Simulation summary

[r²SCAN+rVV10] one Ni atom on free-standing monolayer 1H-MoSe2 with one Se vacancy in the upper face, at the transition state for passing through: signed height from the midplane of the layer, positive above = -0.08 Å, Ni Bader charge = -0.01 e, Hirshfeld-partitioned spin magnetization on Ni = 0.00 Bohr magnetons, N↑ − N↓ = 0 Bohr magnetons, minimum Ni–Mo distance = 2.25 Å, minimum Ni–Se distance = 2.41 Å
[rev-vdW-DF2] Cr single atom + V_S(top) in free-standing 1H-NbS2 monolayer, relaxed adsorption configuration, approached from below (remark: the same calculation in r2SCAN+rVV10 missed its lab check): signed height from the midplane of the layer, positive above = -2.14 Å
[r²SCAN+rVV10] Cu adatom on free-standing O-doped 1H-MoS2 monolayer (one upper-face S replaced by O), relaxed adsorption configuration, approached from below (remark: this method missed its lab check): signed height from the midplane of the layer, positive above = -2.75 Å
[r²SCAN+rVV10] one Li atom on a free-standing GaS monolayer missing one S atom from its upper face, at the top of the penetration barrier: signed height from the midplane of the layer, positive above = -1.58 Å, Li Bader charge = 0.85 e, Hirshfeld-partitioned spin magnetization on Li = 0.01 Bohr magnetons, N↑ − N↓ = 1 Bohr magnetons, minimum Li–S distance = 2.21 Å, minimum Li–Ga distance = 2.33 Å
[r²SCAN+rVV10] one V atom on free-standing monolayer 1H-MoS2 with a vacancy of one Mo and three of its S neighbours (cut from the upper face), where it lands from above (remark: this method missed its lab check): signed height from the midplane of the layer, positive above = 0.22 Å
[rev-vdW-DF2] Nb single atom + V_S(top) in free-standing 1H-NbS2 monolayer, at the top of the penetration barrier: signed height from the midplane of the layer, positive above = -0.85 Å, Nb Bader charge = 1.44 e, Hirshfeld-partitioned spin magnetization on Nb = 0.00 Bohr magnetons, N↑ − N↓ = 0 Bohr magnetons, minimum Nb–S distance = 2.34 Å, shortest Nb–Nb interatomic distance = 2.83 Å
[r²SCAN+rVV10] Al adatom on free-standing O-doped 1H-MoSe2 monolayer (one upper-face Se replaced by O), at the top of the penetration barrier: signed height from the midplane of the layer, positive above = -0.77 Å, Al Bader charge = 2.09 e, Hirshfeld-partitioned spin magnetization on Al = 0.07 Bohr magnetons, N↑ − N↓ = 1 Bohr magnetons, minimum Al–Se distance = 2.23 Å, minimum Al–Mo distance = 2.46 Å
[r²SCAN+rVV10] single Pb atom on freestanding monolayer 1H-WSe2 with a V_W defect, at its energetically most favourable site: signed height from the midplane of the layer, positive above = 0.00 Å, Pb Bader charge = 0.93 e, Hirshfeld-partitioned spin magnetization on Pb = 0.02 Bohr magnetons, N↑ − N↓ = 2 Bohr magnetons, minimum Pb–Se distance = 2.76 Å
[r²SCAN+rVV10] single Sn atom on free-standing monolayer 1H-MoSe2 with a V_MoSe3 vacancy complex (one Mo and three neighbouring Se, cut from the upper face), at its adsorption site for approach from above (remark: this method missed its lab check): signed height from the midplane of the layer, positive above = 2.12 Å
[r²SCAN+rVV10] one Pt atom on free-standing monolayer 1H-MoS2 with one S vacancy in the top face, under 2% biaxial tensile strain, at the top of the penetration barrier: signed height from the midplane of the layer, positive above = -1.03 Å, Pt Bader charge = -0.27 e, Hirshfeld-partitioned spin magnetization on Pt = 0.04 Bohr magnetons, N↑ − N↓ = 0 Bohr magnetons, minimum Pt–S distance = 2.25 Å, minimum Pt–Mo distance = 2.40 Å
[r²SCAN+rVV10] Ta single atom + V_Se(top) in free-standing 1H-MoSe2 monolayer, at the top of the penetration barrier (remark: the path crosses beside the opening): signed height from the midplane of the layer, positive above = -3.40 Å, Ta Bader charge = 0.80 e, Hirshfeld-partitioned spin magnetization on Ta = 3.00 Bohr magnetons, N↑ − N↓ = 3 Bohr magnetons, minimum Ta–Se distance = 2.48 Å, energy penalty for distorting the sheet = 0.20 eV
[r²SCAN+rVV10] single Sb atom on freestanding monolayer 1H-WSe2 with a V_W defect, at its adsorption site for approach from above (remark: this method missed its lab check): signed height from the midplane of the layer, positive above = 2.74 Å
[r²SCAN+rVV10] one Ag atom on free-standing monolayer 1T-SnS2 with one S vacancy in the upper face, where it lands from above (remark: this method missed its lab check): signed height from the midplane of the layer, positive above = 1.77 Å
[r²SCAN+rVV10] one Ir atom on free-standing monolayer 1T-ZrS2 with one S vacancy in the upper face, where it lands from below (remark: this method missed its lab check): signed height from the midplane of the layer, positive above = -1.42 Å
[r²SCAN+rVV10] one Ti atom on free-standing monolayer 1H-WS2 with one S vacancy in the upper face, at the transition state for passing through: signed height from the midplane of the layer, positive above = 0.57 Å, Ti Bader charge = 1.19 e, Hirshfeld-partitioned spin magnetization on Ti = 0.00 Bohr magnetons, N↑ − N↓ = 0 Bohr magnetons, minimum Ti–W distance = 2.41 Å, minimum Ti–S distance = 2.42 Å
[r²SCAN+rVV10] Sn single atom + V_Se(top) in free-standing 1H-WSe2 monolayer, at its adsorption site for approach from above (remark: this method missed its lab check): signed height from the midplane of the layer, positive above = 2.31 Å
[rev-vdW-DF2] Ag single atom + V_S(top) in free-standing 1H-TaS2 monolayer, relaxed adsorption configuration, approached from below (remark: the same calculation in r2SCAN+rVV10 missed its lab check): signed height from the midplane of the layer, positive above = -3.08 Å
[r²SCAN+rVV10] single Ru atom on free-standing monolayer 1H-MoSe2 with a V_MoSe3 vacancy complex (one Mo and three neighbouring Se, cut from the upper face), relaxed adsorption configuration, approached from below (remark: this method missed its lab check): signed height from the midplane of the layer, positive above = -0.22 Å
[rev-vdW-DF2] Hf single atom + V_S(top) in free-standing 1H-NbS2 monolayer, at its adsorption site for approach from above (remark: the same calculation in r2SCAN+rVV10 missed its lab check): signed height from the midplane of the layer, positive above = 2.18 Å
[r²SCAN+rVV10] one Al atom on free-standing monolayer h-BN with a 21.8° tilt boundary of pentagons and heptagons, with B-B bonds, where it lands from below (remark: this method missed its lab check): signed height from the midplane of the layer, positive above = -1.95 Å
[rev-vdW-DF2] one V atom on free-standing monolayer 1H-TaS2 with one S vacancy in the upper face, at the transition state for passing through: signed height from the midplane of the layer, positive above = -0.68 Å, V Bader charge = 1.07 e, Hirshfeld-partitioned spin magnetization on V = 0.00 Bohr magnetons, N↑ − N↓ = 0 Bohr magnetons, minimum V–S distance = 2.22 Å, minimum V–Ta distance = 2.63 Å
[r²SCAN+rVV10] single Pb atom on free-standing monolayer 1H-MoS2 with a V_MoS3 vacancy complex (one Mo and three neighbouring S, cut from the upper face), at its adsorption site for approach from above (remark: this method missed its lab check): signed height from the midplane of the layer, positive above = 2.43 Å
[r²SCAN+rVV10] one Li atom on free-standing monolayer 1H-MoSe2 with a vacancy of one Mo and three of its Se neighbours (cut from the upper face), where it lands from above (remark: this method missed its lab check): signed height from the midplane of the layer, positive above = 0.74 Å
[r²SCAN+rVV10] one Mn atom on suspended single-layer h-BN with a 21.8° tilt GB made of 5-7 rings, B-B bonded, at the top of the penetration barrier: signed height from the midplane of the layer, positive above = -0.01 Å, Mn Bader charge = 0.85 e, Hirshfeld-partitioned spin magnetization on Mn = 2.96 Bohr magnetons, N↑ − N↓ = 3 Bohr magnetons, minimum Mn–N distance = 1.81 Å, minimum Mn–B distance = 1.84 Å